Calculated properties

With WC, we obtain for Ca<sub>2</sub>Bi<sub>2</sub>O<sub>7</sub> in C2/m (remark: doubtful: it includes the strain energy of another functional's geometry) a formation energy of -1.63 eV per atom.

Calculations on Pd<sub>3</sub>FePt<sub>4</sub> in P4/mmm with LDA yield a formation energy of -0.09 eV per atom.

With MACE-MPA-0 (machine-learned potential), we obtain for MnRhIr<sub>6</sub> in Fmmm a formation energy of -0.07 eV per atom.

Calculations on AuZn<sub>2</sub>Pb in P4/mmm with GGA-PBEsol yield a formation energy of 0.03 eV per atom.

Calculations on C<sub>10</sub>H<sub>10</sub>F<sub>6</sub>BrN<sub>2</sub>P in C2/m with PET-MAD-S 1.6+D3(BJ) (machine-learned potential) yield a formation energy of -0.72 eV per atom.

Calculations on Nb<sub>2</sub>WCo<sub>4</sub>Pt in Pmmm with TM (remark: doubtful: it includes the strain energy of another functional's geometry) yield a formation energy of -0.12 eV per atom.

Calculations on TlPdF<sub>3</sub> in Pm-3m with HSE yield a formation energy of -1.39 eV per atom.

Calculations on SrCaTi<sub>4</sub>O<sub>8</sub> in Amm2 with HSE yield a formation energy of -3.03 eV per atom.

Calculations on Sn<sub>3</sub>Se<sub>2</sub>Te<sub>4</sub> in P-3m1 with HSE06+D3(BJ) (remark: doubtful: it includes the strain energy of another functional's geometry) yield a formation energy of -0.12 eV per atom.

With PET-OMat-S (machine-learned potential), we obtain for PbSnCd<sub>2</sub>Se<sub>4</sub> in R3m a formation energy of -0.49 eV per atom.

Calculations on LiIrSi<sub>2</sub>O<sub>6</sub> in R3 with MS2 (remark: doubtful: it includes the strain energy of another functional's geometry) yield a formation energy of -1.97 eV per atom.

With r²SCAN, we obtain for TaCu<sub>3</sub> in P6<sub>3</sub>/mmc a formation energy of 0.17 eV per atom.

Calculations on Hf<sub>5</sub>Ga<sub>2</sub>N<sub>3</sub> in R-3m with SOGGA (remark: doubtful: it includes the strain energy of another functional's geometry) yield a formation energy of -1.42 eV per atom.

With GGA-PBEsol, we obtain for LaV2O6 in C2/m a formation energy of -2.71 eV per atom.

Calculations on Al<sub>6</sub>NP<sub>4</sub>As in P3m1 with BEEF-vdW yield a formation energy of -0.56 eV per atom.

Calculations on La<sub>4</sub>HfZrO<sub>10</sub> in Amm2 with LDA (remark: doubtful: it includes the strain energy of another functional's geometry) yield a formation energy of -3.74 eV per atom.